Computed values

[harmonic phonons in HSE06 (as a correction to r²SCAN's)] tetragonal Mg2CdZnSe4 in I-42m: mean phonon frequency by HSE06 = 164 cm⁻¹, zero-point energy by HSE06 = 30.4 meV per atom, lowest phonon among the waves that double the cell (negative if imaginary) by HSE06 = 44 cm⁻¹, top of the phonon spectrum by HSE06 = 329 cm⁻¹, root-mean-square displacement of Zn along one axis at 0 K by HSE06 = 0.04967 Å
[r²SCAN+rVV10, harmonic] Sb3TeSe3 in I-43m: root-mean-square displacement of Te along one axis at 298 K by r2SCAN with dispersion forces = 0.1434 Å